First-principles data

Q: What does DFT-r2SCAN give for Ca1 Ge1 Ni1 (Pnma)?
A: The E_form is -0.54 eV atom⁻¹.

Task: estimate the DFT-r2SCAN result for titanium(III) phosphide (P6_3/mmc).
Answer: mass per unit volume 4.23 g cm⁻³, E_compound − E_competing phases -177 meV/atom, cohesion energy 5.35 eV atom⁻¹ and density of states at the Fermi energy 0.39 per eV per atom
In experiments on it, the density is 4.08 g/cm³ (crystal or theoretical maximum density).